## orthorhombic HZO in Cmmm, H at the O position, at the 4g position coordinated by 1 Hf and 2 Zr atoms, mean bond length 2.10 Å
HSE06 results
remark: this charge state isn't settled
nearest-neighbour H–Zr distance, charge state -2: 2.03 Å
H dopant offset from the lattice site at q = -2: 0.49 Å
nearest-neighbour H–Zr distance, charge state -3: 2.01 Å
H dopant offset from the lattice site at q = -3: 0.70 Å

## PbZrO3 in Pbam, H on O's site, on the 4g site with 2 Zr + 1 Pb neighbours at a mean 2.21 Å
HSE06 results
nearest-neighbour H–Zr distance, charge state +1: 2.23 Å
H dopant offset from the lattice site at q = +1: 0.01 Å
nearest-neighbour H–Zr distance, charge state -1: 2.17 Å
H dopant offset from the lattice site at q = -1: 1.15 Å